At the r2SCAN (VASP) level, Sn substituting for As at the (111) coherent twin boundary in AsGa (No. 216) (twinned by rotation, not reflection, net charge -1) shows a Bader charge of Sn (on the site nearest the fault plane) of -0.1 e, a shortest Sn-Ga distance (on the site nearest the fault plane) of 2.532 Å, a displacement of Sn off its site (on the site nearest the fault plane) of 0.01 Å, a Bader charge of Sn (far from the fault) of -0.1 e, a shortest Sn-Ga distance (far from the fault) of 2.530 Å and a displacement of Sn off its site (far from the fault) of 0.00 Å.
According to DFT-PBEsol, polar Pca2₁ ZrO2 containing Y on 6.25% of cation sites together with compensating O-site vacancies on 1.56% of O sites (zero stress, single Zr30Y2O63 SQS, homogeneous polarization switching via Pbcm, O ions crossing the cation planes) (remark: not checked against measurements) has a switching barrier of 136.3 meV per formula unit, an energy of the reversed state relative to the start, with the dopants left in place of 2.4 meV per formula unit and a spontaneous polarization (half the charge switched along c) of 66.5 μC/cm².
At the HSE06 on r2SCAN geometries level, a Zn atom (bonded to 5 O; 3.63 Å from the defect) at an O vacancy holding one H (charge +1; as H on metal; the missing O was bonded to 3 In and 1 Ga; nearest metals In at 2.1 Å, In at 2.2 Å, Ga at 2.3 Å, In at 2.3 Å and Ga at 3.3 Å) in InGaZnO4 in the amorphous state (remark: such values missed their lab check; a learned potential made the glass; the sign means little, as η is near 1) shows a quadrupole coupling C_Q of ⁶⁷Zn of -22.0 MHz.
At the rev-vdW-DF2//r2SCAN+rVV10 level, tricarbonyl(trimethylenemethane)ruthenium adsorbed on a full inhibitor layer of (dimethylamino)trimethylsilane (bound by SiMe3(NMe2) + H* → SiC3H9* + C2H7N; 2.5 per nm²), less one molecule per cell, on NH2/OH/NH-terminated amorphous Si2N2O (1.7, 3.4 and 3.4 groups/nm², respectively) (cell footprint 1.18 nm²) (remark: not checked against measurements; one patch of a glass that a learned potential made; the slab has a lower form) shows a molecular adsorption energy (negative if bound) of -0.49 eV.
At the transition-state theory on ωB97M-V//r2SCAN+rVV10 level, the reaction O-H* + Ru(dmbd)(CO)3 → O-Ru(CO)3(dmbd·H)* (Ru(dmbd)(CO)3 = tricarbonyl(2,3-dimethylbutadiene)ruthenium) at a full inhibitor layer of acetic acid (bound by AcOH + OH* → C2H3O2* + H2O; 3.4 per nm²), less one molecule per cell, on amorphous SiO2 with 4.1 OH/nm² (supercell area 1.45 nm², p_gas = 10 Pa) (remark: not checked against measurements; one patch of a glass that a learned potential made; the product can fall back, so it assumes a further step that takes 1 s; the slab has a lower form; with estimated vibrations) shows a log10 of the net rate per site in s⁻¹, ignoring competing reactions (150 °C) of -10.0, a log10 of the net rate per site in s⁻¹, ignoring competing reactions (250 °C) of -10.2 and a log10 of the net rate per site in s⁻¹, ignoring competing reactions (350 °C) of -11.0.
According to RPBE on PBEsol geometries, Cu-site Cr impurity at the 60° dislocation (b = 1/2⟨110⟩) in Cu (No. 225) (b = 1/2⟨110⟩, line direction ⟨110⟩, slip plane (111), defect spacing of 7.6 Å along the line) (remark: the same calculation in r2SCAN missed its lab check) has a binding energy to the dislocation (positive if they attract) of 0.14 eV.
According to ωB97M-V/SMD//B3LYP-D4 with no outer waters, the aqueous conversion of [Cd(NH2OH)2(H2O)5]²⁺ (distorted pentagonal bipyramidal, singlet, ligand bound by 1 O on N and 1 amine N, protonated at O on N and amine N) to [Cd(NH2OH)2(H2O)4]²⁺ (octahedral, singlet, ligand bound by 2 amine N, protonated at O on N ×2) (balanced by liquid water; ligand, in any protonation state: hydroxylamine) (remark: not checked against measurements) has a standard Gibbs energy change at 25 °C of -8.4 kJ/mol.
At the a collision-limit estimate on PBE0-D3(BJ) level, the gas-phase reaction ZnMe(NCO) → ZnMe + NCO (remark: not checked against measurements) shows a log10 of an upper bound on the high-pressure rate constant in s⁻¹ (200 °C) of -30.7, a log10 of an upper bound on the high-pressure rate constant in s⁻¹ (300 °C) of -22.2 and a log10 of an upper bound on the high-pressure rate constant in s⁻¹ (400 °C) of -16.2.
At the r2SCAN+rVV10 level, the reaction Si-N + H2O → Si-OH + H-N of one molecule with one Si-N bond in hydrogenated a-SiCN containing 21 atom % H (Si46N32C26H28 supercell) (for one 1.79 Å Si–N linkage taken as typical, its target Si having 4 bonds to N and its leaving N bridging 3 Si at 115° and 124° to the linkage, with the molecule at the site before reaction) (remark: the glass is a bond-switching model; other bonds change too) shows a distance from the attacked Si to the leaving N of 1.85 Å, a distance from the attacked Si to the molecule's O of 3.01 Å, a distance from the molecule's O to the transferred H of 1.02 Å and a distance from the leaving N to the transferred H of 2.80 Å.
At the DFT (r2SCAN) level, Rh_Si in Si2Ti (No. 70) (a < b < c) (remark: not checked against measurements) shows a formation energy relative to that of Rh's most stable site (extreme Ti-rich limit, where a native defect costs no energy) of 0.00 eV, a formation energy relative to that of Rh's most stable site (extreme Si-rich limit, where a native defect costs no energy) of 4.98 eV and a formation energy relative to that of Rh's most stable site (chemical potentials midway between their two extremes) of 2.24 eV.
According to ωB97M-V//PBE0-D3(BJ), gaseous Fe(CO)4(NCMe) (NCMe: acetonitrile) has a ground-state spin multiplicity of 1.
According to DFT-PBEsol, the band of the Si-H stretch of SiH bonded to three Si (3 modes per cell) at the reacting site before the step Si-H* + Si(nPr)Cl3 → Si-Si(nPr)Cl2* + HCl on Si(100)-(2×1), with one H on each dimer atom (1.2 nm² cell) has a mean length of the stretching bonds of 1.506 Å.
At the transition-state theory on HSE06-D3(BJ)//r2SCAN+rVV10 level, butylphosphonic acid adsorbed on amorphous TiO2 with 4.1 OH/nm² (supercell area 1.46 nm², p_gas = 10 Pa) (remark: not checked against measurements; one patch of a glass that a learned potential made) shows a log10 of the equilibrium fractional coverage by the intact molecule, ignoring reactions (250 °C) of 0.0.
According to DFT (r2SCAN), an O atom (bonded to 2 In and 2 Ga; 3.76 Å from the defect) at an O vacancy holding one H (charge -1; as H on metal; the missing O was bonded to 1 In and 2 Ga; nearest metals Ga at 1.6 Å, Ga at 2.2 Å, In at 2.5 Å, Ga at 2.7 Å and Ga at 3.5 Å) in amorphous InGaZnO_x (In/Ga/Zn molar ratio 2/3/1) (remark: such values missed their lab check; a learned potential made the glass; it may ionize in a larger cell; metals trap two of the electrons, and in HSE06 such forms are almost never as stable as charge +1) has a quadrupole coupling C_Q of ¹⁷O of 2.77 MHz and a field-gradient asymmetry η of 0.81.
According to optB88-vdW//rev-vdW-DF2, the bond scission of adsorbed Al(C2H5)2F that gives Al(C2H5)F* and C2H5* on the Al-terminated (100) surface of RuAl (remark: this method puts whole depositions too far uphill) has a reaction energy (each species adsorbed separately) of 0.37 eV.
At the HSE06 ΔSCF on r2SCAN+rVV10 geometries level, an N atom (in C8H25N4Sn; bonded to 2 C and Sn, and to Hf of the surface; one of 2 alike) of reacted Sn(NMe2)4 (turned into C8H25N4Sn (with H from the slab, on Hf and O)) on hydroxylated monoclinic HfO2(-111) surface (2.3 terminal OH/nm², 2.3 bridging OH/nm²) (adsorbed at an areal density of 0.76/nm²) (remark: its lab check passed, but had no case like this; other products may be lower) shows a core-level N 1s binding energy (from the vacuum level of the adsorbate-free surface, calibrated to one measured line) of 403.46 eV.
According to r2SCAN on PBEsol geometries, amorphous Ru65P35 (melt-quenched) (remark: a learned potential made the glass) has a density of states at the Fermi level of 0.65 states/(eV atom).
At the LDA + Kubo-Greenwood on PBEsol geometries level, randomly distributed B interstitials in Mo (No. 229) (6.0 defects per 100 lattice sites, static lattice, directionally averaged) (remark: not checked against measurements) shows a residual resistivity of 30.5 μΩ cm and a residual resistivity per defect concentration of 5.1 μΩ cm per % of sites.
At the r2SCAN+rVV10 level, Ti(OMe)4 adsorbed on β-Si3N4(0001) with 6.0 NH2 and 6.0 NH per nm² (0.67 intact molecules per nm²) (remark: not checked against measurements; counts from the monomer, though the vapour can be largely dimers) shows an adsorption energy (negative if bound) of -1.00 eV.
According to ωB97X-D3(BJ), gaseous CoCl(CO)2⁻ (doublet, anion of: dicarbonylchlorocobalt) has a zero-point energy of 0.438 eV, a lowest harmonic wavenumber of 60 cm-1 and a highest harmonic wavenumber of 2040 cm-1.
According to RPBE, the Au–vacancy pair moving on the Ti sublattice in NTi (path: the lowest for long-range travel) (remark: not checked against measurements) has a lowest principal value of the saddle's elastic dipole less the ground state's orientation average (positive if it expands the crystal) of -1.0 eV, a middle principal value of the saddle's elastic dipole less the ground state's orientation average (positive if it expands the crystal) of 7.9 eV and a highest principal value of the saddle's elastic dipole less the ground state's orientation average (positive if it expands the crystal) of 20.8 eV.
According to DD-PBE0 + transition-state theory with r2SCAN prefactors, H at an interstitial site in amorphous In-Ga-Zn oxide (In:Ga:Zn = 5:1:6 at. ratio) (simulation cell of 162 atoms, sample ID 1) (remark: a learned potential made the glass; the activation energy is too high, to judge by measurements) has an activation energy of the defect's diffusivity (charge +1, 100 to 400 °C) of 1.10 eV and a log10 of the diffusivity's Arrhenius prefactor in cm²/s (charge +1, 100 to 400 °C) of -1.2.
According to r2SCAN+rVV10, Hf0.5Zr0.5O2:Sc,F (P21/c monoclinic) with 6.25% cation-site Sc and 3.12% anion-site F (zero stress, one Hf15Zr15Sc2O62F2 special quasirandom structure (SQS)) has an effective coordination number of Sc of 6.8, a mean bond length of Sc of 2.144 Å, an effective coordination number of Hf of 6.7, a mean bond length of Hf of 2.127 Å, an effective coordination number of Zr of 6.7 and a mean bond length of Zr of 2.138 Å.
According to DFT-PBEsol, charge-compensated Sc-doped tetragonal HfO2 (P42/nmc) with Sc on 6.25% of cation sites and vacancies on 1.56% of O sites (epitaxial constraint: polar phase (001), biaxial strain -3%, orientation of lowest energy for this phase, 1 SQS, Hf30Sc2O63) (remark: the same calculation in r2SCAN+rVV10 missed its lab check) has an energy relative to the polar Pca21 film of 21.8 meV per formula unit.